Crystal & Symmetry & Functional & Result \\
\hline
C8H12BrNO3 & P1, triclinic & r²SCAN+rVV10 & elastic constant C11 19.7 GPa; elastic constant C12 9.0 GPa; elastic constant C13 5.7 GPa; elastic constant C22 20.4 GPa; elastic constant C23 6.2 GPa; elastic constant C33 25.8 GPa \\
C13H10Br2FNO & P-1, triclinic & r²SCAN+rVV10 shifted to the HSE06 gap & RI (long-wavelength limit) 1.83; optical dielectric constant 3.34; optical constant n at 589 nm 1.91; double refraction at long wavelengths 0.217; birefringence at 589 nm 0.255; Abbe's number 12 \\
K3FeV2O8 & P-3m1, trigonal & r²SCAN+U & V_zz(Fe) -0.37 ×10²¹ V/m²; Fe quadrupolar asymmetry parameter η_Q 0.00; V_zz(V) -2.86 ×10²¹ V/m²; V quadrupolar asymmetry parameter η_Q 0.00; V quadrupolar coupling magnitude 3.59 MHz; highest NQR transition frequency for V 0.770 MHz \\
Fr3CoF7 & Pbam, orthorhombic & r²SCAN+U & calculated direct gap E_g^dir 1.09 eV; calculated energy gap including spin-orbit interaction 1.02 eV \\
Ba5P8 & C2/m & r²SCAN+rVV10 & splitting of the top two valence bands 0.23 eV \\
NASICON CuTi2(PO4)3 & - & r²SCAN & nearest-neighbour P–O distance 1.53 Å; nearest-neighbour Ti–O distance 1.91 Å; nearest-neighbour Cu–O distance 2.27 Å \\
Ca3GaAs3 & Pnma, orthorhombic & r²SCAN & volume 24.6 A^3/atom \\
Cu2AgAl2 & P4/mbm, tetragonal & r²SCAN & V_zz(Cu) -0.72 ×10²¹ V/m²; Cu quadrupolar asymmetry parameter η_Q 0.85; Cu quadrupolar coupling magnitude 3.86 MHz; highest NQR transition frequency for Cu 2.15 MHz; V_zz(Ag) 2.73 ×10²¹ V/m²; Ag quadrupolar asymmetry parameter η_Q 0.00 \\
Li2RaP2 & I4/mmm & r²SCAN & m*_DOS (electrons) 1.4 mₑ; effective density of states for electrons at room temperature 4e+19 cm⁻³; spacing of the two lowest CBs 0.24 eV; hole eff. mass 0.65 mₑ; hole DOS effective mass 2.1 mₑ; effective valence band density of states (300 K) 7.6e+19 cm⁻³ \\
SrSn3Se4 & Cmmm, orthorhombic & r²SCAN+rVV10 & nearest-neighbour Sn–Se distance 3.01 Å; nearest-neighbour Sr–Se distance 3.06 Å \\
Mo8Cr & I4/mmm, tetragonal & r²SCAN & relative change in magnetic moment per unit volumetric strain, (dM/M)/(dV/V) 8.36; bulk modulus 245 GPa \\
CaAu2Zn3 & P6/mmm, hexagonal & r²SCAN & volume 18.3 A^3/atom \\
mullite-type Bi2Ga4O9 & - & r²SCAN & 6s-projected electron count per Bi site in the occupied bands 1.7; Bi 6s-band center vs. VBM (occupied states) -7.85 eV; 6p-projected electron count per Bi site in the occupied bands 1.4; Bi 6p-band center vs. VBM (occupied states) -2.99 eV; 4s-projected electron count per Ga site in the occupied bands 0.5; Ga 4s-band center vs. VBM (occupied states) -5.52 eV \\
Ni7InP2 & I4/mmm, tetragonal & r²SCAN & reflectance at 450 nm 53 %; reflectance at 550 nm 55 %; reflectance at 633 nm 60 %; reflectance at 650 nm 60 % \\
CrHfSe4 & C2/m, monoclinic & r²SCAN+rVV10 & magnetic moment per atom 0.40 Bohr magnetons per atom \\
MgAlO(AsO4) & C2/c, monoclinic & r²SCAN & 3p-projected electron count per Al site in the occupied bands 0.7; Al 3p-band center vs. VBM (occupied states) -4.63 eV; 4s-projected electron count per As site in the occupied bands 0.5; As 4s-band center vs. VBM (occupied states) -9.77 eV; 4p-projected electron count per As site in the occupied bands 1.2; As 4p-band center vs. VBM (occupied states) -5.96 eV \\
WFe2Zn & Fm-3m, cubic & r²SCAN & bulk modulus 181 GPa \\
YPd5Ga7 & Imm2, orthorhombic & r²SCAN & interband part of Im ε(ω) at a photon energy of 0.5 eV 97; interband part of Im ε(ω) at a photon energy of 0.75 eV 78; interband part of Im ε(ω) at a photon energy of 1 eV 47; interband part of Im ε(ω) at a photon energy of 1.25 eV 31; interband part of Im ε(ω) at a photon energy of 1.5 eV 24; interband part of Im ε(ω) at a photon energy of 2 eV 17 \\
Er5Ga3 & P6_3/mcm, hexagonal & r²SCAN & plasma energy ħω_p 1.77 eV; rms electron group velocity at E_F 1.76 ×10⁵ m/s; ρ·λ 31.9 ×10⁻¹⁶ Ω m²; minimum unscreened plasma frequency 1.52 eV; plasma frequency along the direction where it is highest 2.18 eV; ρ × λ (best axis) 21.4 ×10⁻¹⁶ Ω m² \\
K4Np3PuS8 & R-3m, rhombohedral & r²SCAN+rVV10 & abs(m_spin) on Np (SOC) 3.50 μB; abs(m_spin) on Pu (SOC) 4.62 μB; total spin moment (SOC included) 16.48 μB per formula unit \\
Y2FeAgC & P4/mmm, tetragonal & r²SCAN & V_zz(C) -2.06 ×10²¹ V/m²; C quadrupolar asymmetry parameter η_Q 0.00 \\
Nb4Ir5Ga & Pmmm & r²SCAN & bulk resistivity times mean free path along the axis where the product is largest 19.8 ×10⁻¹⁶ Ω m² \\
Rb2Hg2CrBr4 & I4/mmm & r²SCAN+rVV10 & hull distance 36 meV/atom; energy of cohesion 2.62 eV atom⁻¹; density 5.63 g/cm3; heat of formation with spin-orbit effects included -1.185 eV atom⁻¹ \\
Na5PaTe5 & C2/m, monoclinic & r²SCAN+rVV10 & nearest-neighbour Pa–Te distance 2.99 Å; nearest-neighbour Na–Te distance 3.02 Å \\
Cs2MnNp2Se6 & C2/m, monoclinic & r²SCAN+rVV10 & calculated direct gap E_g^dir 0.87 eV; calculated energy gap including spin-orbit interaction 0.80 eV \\
La2MgNi4Si3 & P-4m2, tetragonal & r²SCAN & ε_1 at 633 nm -0.07; imaginary part of the dielectric constant at a wavelength of 633 nm 14 \\
Rb3Mn2F7 & I4/mmm, tetragonal & r²SCAN+U & calculated E_g 4.15 eV \\
KYHP3O10 & P-1, triclinic & r²SCAN & G-modulus 28.5 GPa; Young's modulus of elasticity 70.7 GPa; Poisson ratio 0.24; density 3.08 g/cm3; bulk modulus 41.7 GPa; Ranganathan–Ostoja-Starzewski anisotropy index 0.90 \\
Fr2TlSbBr6 & Fm-3m, cubic & r²SCAN+rVV10 shifted to the HSE06 gap & RI (long-wavelength limit) 2.31; optical dielectric constant 5.35; optical constant n at 589 nm 2.62; threshold energy for direct absorption of 1 per micrometer 1.36 eV; calculated optical absorption onset relative to E_g 0.03 eV; threshold energy for direct absorption of 10 per micrometer 2.27 eV \\
Gd2Mn3Sb4S12 & P-1, triclinic & r²SCAN shifted to the HSE06 gap & RI (long-wavelength limit) 3.05; optical dielectric constant 9.29; optical constant n at 589 nm 3.61; double refraction at long wavelengths 0.243; birefringence at 589 nm 0.350; threshold energy for direct absorption of 1 per micrometer 2.08 eV \\
Sc12Ni6Sn & Im-3, cubic & r²SCAN & electron population outside the atomic regions per formula unit 0.93 \\
AcAlF6 & R-3m & r²SCAN & electron effective mass 0.45 mₑ \\